Computed values

* rhombohedral HgCdSeTe in R3m, no. 160: MS2 (remark: doubtful: it includes the strain energy of another functional's geometry) formation energy from the elements -0.31 eV atom⁻¹
* tetragonal Ni2CeSiGe(100) surface in I4mm, no. 107, 4.1 Å film: optB86b-vdW (remark: doubtful: it includes the strain energy of another functional's geometry) specific surface energy 1.72 J/m^2
* rock salt PbTe(001) surface, 16.1 Å film: vdW-DF-cx (remark: doubtful: it includes the strain energy of another functional's geometry) specific surface energy 0.37 J/m^2
* tetragonal Pt2NiCo in I4/mmm, no. 139: DFT (PBEsol) bulk modulus K 253 GPa
* hexagonal MgLi7 in P-6m2, no. 187: DFT (PBEsol) electronic DOS in a window of about ±0.4 eV centered on the Fermi energy 0.451 states/eV per atom
* tetragonal PbZrSrBaO6 in P42/mmc, no. 131: DFT (PBEsol) (remark: doubtful) m_h* (harmonic average over directions) 1.179 m₀
* TlSbPBr in R3m, (11-20) surface, 6.0 Å film: DFT (PBE) calculated E_g (direct) 1.022 eV
* hexagonal Gd2O3 in P-3m1, (0001) surface, 11.7 Å film: DFT (PBEsol) ionization energy 5.85 eV
* B2 CoSi: DFT (PBEsol) net magnetization 0.25 μB/atom
* monoclinic ordered Sc0.5Al0.5N(010) surface in C2/m, no. 12, 7.6 Å film: DFT (PBE) CBM depth below vacuum 3.10 eV
* monoclinic Pt3HfS3Se5 in Pm, no. 6: PBE+D3(BJ) formation energy from the elements -0.64 eV atom⁻¹
* ZrTiO4 in P2/c, (001) surface, 10.3 Å film: DFT (LDA) CBM depth below vacuum 4.30 eV